Simulation summary

[r2SCAN+U] B1 MnO: ρ = 5.38 g cm⁻³, energy relative to the most stable decomposition products = -104 meV/atom; vs measured: density = 5.39 g/cm³ (single crystal, 298 K)